orthorhombic FeTi3 (space group Cmcm, No. 63), neutral vacant Ti site (14-fold site), supercell of 24 atoms / PBEsol / density of states within about 0.4 eV of the Fermi level: 1.292 states/eV per atom
GeSiCSn (space group Pmc21), Sb substituting for Sn, 1 in 8 / HISS / density of states within about 0.4 eV of the Fermi level: 0.093 states/eV per atom
tetragonal TcCs2FCl5 (space group I4mm, No. 107) / PBEsol (remark: doubtful: the average over energy may be far from the value at the Fermi level itself, and can even change the other way) / density of states within about 0.4 eV of the Fermi level: 0.896 states/eV per atom
Sr2Zn4Ga3Ge (space group C222) / r2SCAN+D3(BJ) / density of states within about 0.4 eV of the Fermi level: 0.329 states/eV per atom
VGe2 (space group P6222) / HSE06 / density of states within about 0.4 eV of the Fermi level: 0.360 states/eV per atom / shear modulus (Hill average): 122.5 GPa / Young's modulus (Hill average): 292.6 GPa / elastic constant C11: 302.1 GPa / elastic constant C12: 71.35 GPa / elastic constant C13: 75.61 GPa
MgTi4O8 (space group F-43m) / PBEsol / density of states within about 0.4 eV of the Fermi level: 0.358 states/eV per atom
tetragonal La4Sb3Bi (space group I4/mmm, No. 139), Te replacing Sb (site 2 of 2), 1-in-12 replacement / vdW-DF3-opt1 / density of states within about 0.4 eV of the Fermi level: 0.202 states/eV per atom
orthorhombic Ni4LaSi (space group Cmmm, No. 65) / BEEF-vdW / density of states within about 0.4 eV of the Fermi level: 0.610 states/eV per atom